{"compound": "CaMg5Ga2", "space_group": "Immm", "method": "DFT-r2SCAN", "average DOS within approximately ±0.2 eV of the Fermi level [states/eV per atom]": 0.342}
{"compound": "tetragonal CaZnBiSb", "space_group": "I4/mmm", "system": "(100) biaxial strain, ε = -1%", "method": "DFT (LDA)", "average DOS within approximately ±0.2 eV of the Fermi level [states/eV per atom]": 0.179}
{"compound": "rhombohedral Hf2Nb2WC5", "space_group": "R3m", "system": "(0001) biaxial strain, ε = +1.6%", "method": "DFT-HSE06", "average DOS within approximately ±0.2 eV of the Fermi level [states/eV per atom]": 0.198, "strain energy [meV atom⁻¹]": 11.43, "mean in-plane stress σ∥ (positive = tensile) [GPa]": 9.895}
{"compound": "orthorhombic MnGeS3", "space_group": "Cmcm", "method": "DFT-PBEsol", "average DOS within approximately ±0.2 eV of the Fermi level [states/eV per atom]": 0.377, "spin polarization near the Fermi level [%]": 48.44, "MAE (positive for easy axis) [meV atom⁻¹]": -0.007, "MAE per unit volume (positive for easy-axis anisotropy) [MJ/m³]": -0.066, "mL (most magnetic element) [Bohr magnetons]": 0.007}
{"compound": "tetragonal V4W", "space_group": "I4/m", "method": "DFT-HSE06", "average DOS within approximately ±0.2 eV of the Fermi level [states/eV per atom]": 1.000, "Voigt–Reuss–Hill shear modulus [GPa]": 33.80, "E_Hill [GPa]": 96.62, "C11 [GPa]": 297.2, "C12 [GPa]": 219.2, "C13 [GPa]": 165.9}
{"compound": "B2 VRu", "space_group": "Pm-3m", "system": "at a pressure of 12 GPa", "method": "MS-PBEl", "average DOS within approximately ±0.2 eV of the Fermi level [states/eV per atom]": 1.469, "mean magnitude of the group velocity on the Fermi surface [10⁵ m/s]": 3.412}
{"compound": "orthorhombic TiPt3", "space_group": "Pmmn", "system": "lattice fixed to that of TiAu3", "method": "DFT-PBEsol", "remark": "doubtful: the average over energy may be far from the value at the Fermi level itself, and can even change the other way", "average DOS within approximately ±0.2 eV of the Fermi level [states/eV per atom]": 0.536}
{"compound": "tetragonal Zn2InSb2", "space_group": "I4/mmm", "method": "r2SCAN-L", "average DOS within approximately ±0.2 eV of the Fermi level [states/eV per atom]": 0.323}